First-principles data

When Cs2GaAlH6 (C2/m) is calculated with r2SCAN meta-GGA, the calculated Eg is 1.15 eV.
When rhombohedral barium metasilicate (BaSiO3) (R-3m, rhombohedral) is calculated with r2SCAN meta-GGA, the bulk modulus K is 149 GPa.
We ran r2SCAN meta-GGA on rhombohedral K2O6RuSb (R-3, rhombohedral) and found that its cohesive energy (E_coh) is 4.30 eV atom⁻¹.
We ran r2SCAN+U+rVV10 on monoclinic I12MnW2Zr (P2/m, monoclinic) (remark: the magnetic order is undecided) and found that its largest atom-resolved magnetic moment is 4.57 μ_B, its saturation magnetization is 0.10 T and its lowest energy among non-FM spin configurations, referenced to FM is -105.6 meV per magnetic atom.
When monoclinic Mn2Na3O4 (C2, monoclinic) is calculated with r2SCAN meta-GGA, the mass density is 3.55 g cm⁻³ and the cohesive energy (E_coh) is 4.10 eV atom⁻¹.
When orthorhombic strontium gallium sulfide (SrGa2S4) (Fddd, orthorhombic) is calculated with HSE06 under pressure (with r2SCAN's cells and pressures), the HSE06 volume deformation potential of the minimum direct band gap is 0.45 eV.
When hexagonal B6Hf2Ta (P6/mmm, hexagonal) is calculated with DFT (PBE), the formation energy per atom is -0.90 eV atom⁻¹.
When trigonal cesium hexachlorotantalate(V) (CsTaCl6) (P312, trigonal) is calculated with HSE06 hybrid DFT, the calculated minimum direct energy gap is 4.22 eV.